Simulation summary

crystal, space group, case, method, shortest distance from Ta to the nearest Ta [Å], shortest distance from Ta to the nearest Cu [Å], shortest distance from Cu to the nearest Cu [Å]
copper (Cu), "Fm-3m, #225", "Ta randomly substituted for Cu, 2.9 for every 100 atomic sites of the perfect crystal", PBEsol, 2.63, 2.53, 2.46